SiO₂ (amorphous, 4.1 surface OH per nm²), surface O atom (bonded to H and Si, and to Ti of the adsorbate; 0.4 Å below the adsorbate-free surface's top heavy atom) beside intact adsorbed TiF4, adsorbate coverage of 0.69 per nm²
functional: PBEsol ΔSCF on r2SCAN+rVV10 geometries
remark: its lab check passed, but had no case like this; one small patch, and a learned potential made the glass; the surface is metastable, as it has a lower form
O 1s BE (vs. E_vac of the adsorbate-free surface, one-point calibration to experiment): 539.42 eV
O 1s binding energy shift relative to the substrate peak: 1.26 eV

bare monoclinic HfO2(-111), surface O atom (bonded to 2 Hf, and to C of the adsorbate; level with the adsorbate-free surface's top heavy atom) beside intact adsorbed acetic acid, coverage 0.76 per nm²
functional: HSE06 ΔSCF on r2SCAN+rVV10 geometries
remark: its lab check passed, but had no case like this; at best metastable, as a reacted form is lower
O 1s BE (vs. E_vac of the adsorbate-free surface, one-point calibration to experiment): 536.61 eV
O 1s binding energy shift relative to the substrate peak: 1.12 eV

hydroxylated α-Al₂O₃(0001) (15.3 bridging OH/nm²), O atom (in C8H11O2Si; bonded to C and Si; accepting an H bond from O; one of 2 alike) of the adsorbed product of the step O-H* + SiPh(OMe)3 → O-SiPh(OMe)2* + MeOH, adsorbate coverage of 0.73 per nm²
functional: PBEsol ΔSCF on r2SCAN+rVV10 geometries
remark: its lab check passed, but had no case like this; the product may have lower forms
O 1s BE (vs. E_vac of the adsorbate-free surface, one-point calibration to experiment): 537.00 eV
O 1s binding energy shift relative to the substrate peak: 2.66 eV